Simulation summary

Compound	Symmetry	System	Theory	Remark	Result
TiCl2 on Si-precovered (13.2 nm⁻²), Si-terminated C54-TiSi2(111)	-	slab cell with a surface area of 1.36 nm²	RPBE//rev-vdW-DF2	the same calculation in rev-vdW-DF2 missed its lab check on clean surfaces; the search may have missed a lower arrangement of the layer	formation energy w.r.t. Ti(s) + HCl(g) + H2(g) -3.22 eV
aqueous cleavage of the Al-O bond of Al(OH)2(H2O)-OSi(OH)3 (a cluster model of a silicate of Al) by two HF	-	3 additional explicit water molecules, 1 M preassociated etchant, incoming ligand binds to the metal first	ωB97M-V/SMD//B3LYP-D4	this method missed its lab check; includes the metal's uptake of water; the metal may hold too few waters; forms with a further bridge, which can be much lower, were left out	electronic energy ΔE of the prereaction complex referenced to the free reactants -84.5 kJ mol⁻¹; ΔE_elec of TS1 (Al–F formation, H transfer) vs. separated reactants -70.8 kJ mol⁻¹; ΔE_elec(separated reactants → IM1, bond unbroken, new metal-bound group other than H2O) -148.5 kJ mol⁻¹; electronic energy of TS2 (Al–F bond formation) relative to separated reactants -126.8 kJ mol⁻¹; electronic energy ΔE of intermediate 2 measured from the isolated reactants, with the bond retained and a new non-aqua ligand on the metal -186.7 kJ mol⁻¹; E_rel of TS3 (2 H transfers, electronic energy, zero at isolated reactants) -127.6 kJ mol⁻¹
atomic Cl on the (10-10) surface of GaN whose topmost Ga and N atoms each carry one NH2 and one H, respectively	-	areal density of adsorbates: 1.01 nm⁻²	ωB97M-V//r2SCAN+rVV10	not checked against measurements	adsorption energy E_ads (negative = exothermic) -1.13 eV; adsorption energy relative to ½ Cl2 0.12 eV
β-Si3N4(0001) with 6.0 NH2/nm² and 6.0 NH/nm²	-	band of the bend of NH bonded to two Si (the higher in wavenumber of 2 such; 2 modes per cell) at the reacting site before the step N-H* + MoF6 → N-MoF5* + HF, 1.5 nm² per periodic cell	GGA-PBEsol	not checked against measurements; rough, from few k-points	IIR per cell (in-plane, x + y) 430 km/mol
amorphous In-Zn oxide (In:Zn = 1:2)	-	O atom (bonded to 2 In and 2 Zn; 1.49 Å from the defect) at interstitial H (charge +1; as a hydroxyl; nearest metals Zn at 2.4 Å, Zn at 2.6 Å, Zn at 2.6 Å, Zn at 2.6 Å and Zn at 2.7 Å)	r²SCAN	not checked against measurements; a learned potential made the glass; the structure isn't a minimum in HSE06; without the cell's charged background, about 0.2 eV higher per unit of positive charge; with the core hole its sign may differ	O 1s binding energy shift in the initial-state approximation, relative to the O mean in the pristine film 0.18 eV; defect-induced initial-state shift in the O 1s binding energy of the same atom 0.14 eV
the gas-phase dissociative ionization e⁻ + YCp2 → YCp⁺ + Cp + 2 e⁻	-	-	ωB97M-V//ωB97X-D3(BJ)	not checked against measurements	thermochemical threshold at 0 K 9.65 eV
La3Ge3Cl2	C2/m	r2SCAN structure, axes b < c < a	GGA-PBEsol	without dispersion, so weakly bound layers or chains may lie too far apart	average Fermi velocity 3.36 ×10⁵ m/s
Al substituting for Cu at the asymmetric 37° grain boundary (-4 -3 5)/(-1 0 1) in θ-CuAl2	-	lowest-energy configuration found, 1.73 antisites/nm²	r2SCAN + Landauer transport	this method missed its lab check on pure metals' clean boundaries	RA product 0.588 fΩ m²; 1 − T̄ for electrons incident from the (-4 -3 5) grain (T̄ = mean transmission probability) 36.4 %; 1 − T̄ for electrons incident from the (-1 0 1) grain (T̄ = mean transmission probability) 36.7 %; Landauer G/A 0.6215 ×10¹⁵ S/m²
surface decomposition of Al(C2H5)Cl2* to Al(C2H5)Cl* + Cl* on the Al termination of Al3Ti(110)	-	-	r2SCAN+rVV10//rev-vdW-DF2	the same calculation in rev-vdW-DF2 missed its lab check	activation energy from the adsorbed reactant 0.24 eV; apparent activation energy relative to the gas-phase reactant -1.69 eV
RuAl (ruthenium monoaluminide)	Pm-3m	suspended (110)-oriented film, 1.05 nm in thickness,, 5-atomic-layer slab, ordered O adsorption on the top side at a coverage of 7.9 × 10¹⁴ atoms/cm²	PBEsol on rescaled r2SCAN geometries	this method missed its lab check on elements' work functions	average work function of the top and bottom surfaces 5.28 eV
pristine Mo(110)	-	reaction Al(iBu)3 → Al(iBu)2* + iBu* (Al(iBu)3 = triisobutylaluminium), in-plane cell area 1.54 nm²	r2SCAN+rVV10	-	q_Bader of the reacting Mo atom at the transition state 0.08 e; q_Bader of the reacting Al atom at the transition state 1.86 e; q_Bader of the reacting C atom at the transition state -0.49 e
amorphous phase of In-Ga-Zn-O with 10:1:1 cation stoichiometry	-	O atom (of those within 4 Å) whose 1s level changes most at an O vacancy (charge +2)	r2SCAN with half a core hole	such values missed their lab check; a learned potential made the glass; some sites aren't minima in HSE06; some sites include a lasting rearrangement of the glass	shift of the intensity-weighted mean energy of the oxygen K-edge absorption from the same atom's defect-free value, averaged across 16 sites -0.24 eV; shift of the intensity-weighted mean energy of the oxygen K-edge absorption from the same atom's defect-free value, minimum over 16 sites -0.99 eV; O K-edge XANES centroid shift vs. the same atom without the defect (max of 16 sites) 0.26 eV; standard deviation (1σ) of the O K-edge absorption centroid shift over 16 sites 0.34 eV; O K-edge absorption centroid shift relative to the same atom without the defect, averaged over the 3 sites coordinated by 3 In and 1 Zn -0.61 eV; shift of the centroid of the O K-edge absorption (relative to the same atom without the defect, mean over the 6 sites where it's bonded to 4 In) -0.10 eV